DFT results

| Compound | Symmetry | Case | Theory | Remark | Result |
|---|---|---|---|---|---|
| H interstitial near the Al₂SiO₅/GaN(0001) interface | - | 1.8 Å into the amorphous Al2SiO5 from interface 1, the Ga face, (0001), of GaN against Al2SiO5, bonded to 1 O at charge +1, bonded to 1 Si at charge -1 | HSE06 | one site in one model; a metastable level; includes a wider rearrangement of the stack; the H stays a proton, with its electrons on the stack's own atoms; not converged with the cell's size; this method missed its lab check; includes rebonding | configuration coordinate displacement ΔQ for the 0/-1 transition 15.2 amu^½ Å |
| amorphous In-Ga oxide (In:Ga = 2:1) | - | O atom (neighbours Ga at 1.93 Å (which has 5 O), In at 2.12 Å (6 O), In at 2.23 Å (6 O), In at 2.26 Å (6 O)), defect-free, quenched sample 3, 1 eV broadening, energy scale calibrated to ZnO's measured peak | LAK with a full core hole on r2SCAN geometries | such values missed their lab check; a learned potential made the glass | rising-edge energy at 0.25 Mb in the O K-edge absorption spectrum 531.98 eV; intensity-weighted mean energy of the O K-edge absorption (528–548 eV) 538.38 eV; photon energy of the 1st of 3 absorption maxima at the oxygen K edge 534.6 eV; absorption peak position E_peak at the O K edge (peak 2 of 3) 536.3 eV; hν at O K-edge XAS peak 3 of 3 538.8 eV |
| amorphous SiO₂ (4.1 F nm⁻²) | - | ligand transfer F* + GaCl3 → Cl* + GaFCl2, which hands Cl to a top Si atom (originally bonded to 3 O and 1 F), 1.45 nm² cell | transition-state theory on RPBE//r2SCAN+rVV10 | r2SCAN+rVV10 missed its lab check on barriers; one patch of a glass that a learned potential made; the products lie above the transition state; the surface is metastable, as it has a lower form | base-10 logarithm of the forward rate per unoccupied site in s⁻¹, from the gas at 1 Torr, 150 °C -16.4; base-10 logarithm of the forward rate per unoccupied site in s⁻¹, from the gas at 1 Torr, 250 °C -13.1; base-10 logarithm of the forward rate per unoccupied site in s⁻¹, from the gas at 1 Torr, 350 °C -10.9 |
| the gas-phase ligand exchange TaH2F3 + SiH4 → TaH3F2 + SiH3F | - | - | ωB97M-V//ωB97X-D3(BJ) | - | κ_Eckart (highest TS, 100 °C) 1; κ_Eckart (highest TS, 200 °C) 1; κ_Eckart (highest TS, 300 °C) 1; κ_Eckart (highest TS, 400 °C) 1 |
| oxidation of the silicon model compound Si(SiH₃)₃–H at the Si–H bond with HO₂⁻ in water | - | 2 further explicit waters, etchant at 1 mol/L, multistep oxidation | r2SCAN-D4/SMD//B3LYP-D4 | this method missed its lab check | reactant-complex free energy at 25 °C, referenced to the free reactants 29.6 kJ/mol; Gibbs free energy change at 25 °C from the separated reactants to transition state 1 (Si-O bond-forming step) 34.9 kJ/mol; Gibbs free energy of the intermediate (adduct) relative to the separated reactants at 25 °C 26.7 kJ/mol; relative Gibbs energy of TS2 at 25 °C (forming H-O, breaking Si-H and O-O, transferring H, separated reactants = 0) 45.8 kJ/mol; Gibbs free energy change from the separated reactants to the product complex at 25 °C -404.3 kJ/mol |
| single As vacancy near where HfO₂ meets the Ga-terminated (001) face of GaAs | - | 4.7 Å into the GaAs from interface 1, the upper cation-terminated (001) face of GaAs against HfO2, at a site bonded to 4 Ga | r2SCAN | one site in one model; the same calculation in HSE06 missed its lab check | disproportionation energy U_eff for 2 D^q → D^(q+1) + D^(q−1), q = +2 -0.24 eV; disproportionation energy U_eff for 2 D^q → D^(q+1) + D^(q−1), q = +1 0.95 eV |
| PtAl | P213 | free-standing 3.9 nm thick (100) film, 32 atomic layers, both faces Al/Pt-terminated and cut 0.92 Å above the next Al/Pt layer, 300 K, current along the more conductive in-plane <100> axis | PBEsol + non-self-consistent spin-orbit coupling on rescaled r2SCAN geometries | not checked against measurements | ballistic conductance per unit width G/W 8.04 G₀/nm; area-normalized ballistic conductance 0.160 ×10¹⁵ S/m²; ballistic conductance per unit area normalised by its bulk value 0.810; conductivity relative to bulk at the same constant relaxation time 0.753 |
| shorted metal-ferroelectric-metal structure of Pca2_1 Hf₀.₅Zr₀.₅O₂(001) with O-terminated RuO₂(100) as top and bottom electrodes | - | 8 cation planes thick, ordered alloy, rutile RuO2 strained to fit the film, abrupt single-domain model, polarization counted from cubic fluorite, with 1/2 N added for each outermost cation at its top interface, polarized away from the top interface | r2SCAN+rVV10 | the same calculation in HSE06 missed its lab check; sensitive to spin | n-type Schottky barrier with polarisation pointing away from the interface 3.40 eV; electron Schottky barrier height with polarization pointing toward the interface 2.06 eV; p-type SBH (polarization away from the interface) 1.18 eV; depth of the valence-band maximum below the electrode Fermi level (P toward the interface) 2.52 eV |